{"formula": "hydrated HF and H₃O⁺ cleaving the Ge-Ge bond of GeH(GeH₃)₂-GeH₃, a cluster model of Ge", "case": "3 further explicit waters, etchant at 1 mol/L, its parts already together, dissociative path", "xc": "LC-ωPBE-D3(BJ)/SMD//B3LYP-D4", "remark": "this method missed its lab check; ωB97M-V's barriers for Ge and SiGe are far above those from measured etch rates", "Gibbs energy barrier at 25 °C (largest rise from the reactants or any minimum reached first) [kJ/mol]": 175.2, "log10 of the Eyring rate per bond in s⁻¹ (25 °C, 1 mol/L of preassociated etchant)": -17.9}
{"formula": "aqueous Ga(OH)₂(H₂O)-PH₂ + H₃PO₄ reaction (Ga–P cleavage, GaP cluster model)", "case": "no further explicit waters, etchant at 1 mol/L, a path on which the metal first binds the new group", "xc": "ωB97M-V/C-PCM//B3LYP-D4", "remark": "this method missed its lab check; the metal has fewer neighbors than in many solids, so may react far more easily than its film; the metal may hold too few waters; ωB97M-V's barriers on metals are below measured ones", "Gibbs energy barrier at 25 °C (largest rise from the reactants or any minimum reached first) [kJ/mol]": 56.0, "log10 of the Eyring rate per bond in s⁻¹ (25 °C, 1 mol/L of etchant)": 3.0}